DFT results

At the transition-state theory on r2SCAN+rVV10 level, one H2O molecule in amorphous SiO2 network (at one cell's bottleneck, centred 1.96 Å from the nearest atom of the undisturbed glass, closest contact O to Si 2.01 Å) (remark: this method missed its lab check on average over such films; a learned potential made the glass; what the saddle joins is unconfirmed; the barrier is only a lower bound for its path; uncertain by an order of magnitude or more; a real film may be far more permeable) shows a log10(P in mol/m/s/Pa) for the given cell, dilute-gas regime, 200 °C of -18.3, a log10(P in mol/m/s/Pa) for the given cell, dilute-gas regime, 400 °C of -17.5 and a log10(P in mol/m/s/Pa) for the given cell, dilute-gas regime, 900 °C of -16.6.